Computed values

compound, symmetry, case, functional, result
InGaAsP, "R3m, rhombohedral", "temperature: 600, bands: hse06, carriers: holes, doping: 19", "AMSET without the carriers' screening of phonons (r2SCAN's bands fitted to HSE06's, without spin-orbit coupling)", "p-type Seebeck coefficient S (10¹⁹ cm⁻³, 600 K, AMSET) 373 uV/K; peak thermoelectric power factor (PF) for holes calculated with AMSET at 600 K 30.9 μW/(cm K²); doping-optimised p-type AMSET power factor along the most favourable axis at 600 K 42.2 μW/(cm K²); AMSET peak σS² along the most favorable axis divided by σS² along the least favorable axis at equal p-type doping and 600 K 5.0; peak p-type ZT at 600 K with an assumed lattice thermal conductivity 1.09"
ZnSnAsP, "I212121, orthorhombic", -, "AMSET without the carriers' screening of phonons (r2SCAN's bands fitted to HSE06's, with spin-orbit coupling)", "p-type Seebeck coefficient S (10¹⁹ cm⁻³, 600 K, AMSET) 377 uV/K; hole POP scattering rate at 600 K (undoped crystal) 30.8 per ps; POP share of the total hole scattering rate at 600 K (pure crystal) 89 %"